Simulation summary

crystal	space group	system	theory	highest power factor over relaxation time (300 K) [×10¹⁰ W/(m K² s)]	highest power factor over relaxation time (600 K) [×10¹⁰ W/(m K² s)]	highest power factor over relaxation time (900 K) [×10¹⁰ W/(m K² s)]
CdYCsSe3	Cmcm, orthorhombic	n-type conduction	HSE06 + SOC	7.8	22	38